Computed values

1. Si(100)-(2×1), with one H on each dimer atom, surface Si atom (bonded to H and 2 Si, and to Cl of the adsorbate; level with the adsorbate-free surface's top heavy atom) beside reacted InCl3 (inserted into a surface Si-Si bond), coverage 0.85 per nm²: r2SCAN+rVV10 (remark: other products may be lower) d(Si–H) 1.49 Å, d_Si-Si 2.34 Å, Si–Cl bond length to the adsorbate 2.12 Å
2. clean C54-TiSi2(001), Si atom (bonded to 2 H and 2 I) of intact adsorbed SiH2I2, 0.64 nm⁻² coverage: r2SCAN+rVV10 (remark: the thin slab distorts; the surface is metastable, as it has a lower form; at best metastable, as a reacted form is lower) d(Si–H) 1.48 Å, d(Si–I) 2.50 Å, vertical position with respect to the top non-H surface atom prior to adsorption 3.6 Å
3. (111)-oriented CoSi2 with a bare surface ending in the atomic planes Si, Co, Si, Si atom (bonded to 2 H and 2 N, and to Co of the surface) of intact adsorbed SiH2(NMe2)2, 0.91 nm⁻² coverage: r2SCAN+rVV10 (remark: partly dissociated, with a bond stretched by over 18%) d(Si–H) 1.49 Å, d(Si–N) 2.05 Å, r(Si_ads–Co_surf) 2.36 Å, vertical position with respect to the top non-H surface atom prior to adsorption 1.8 Å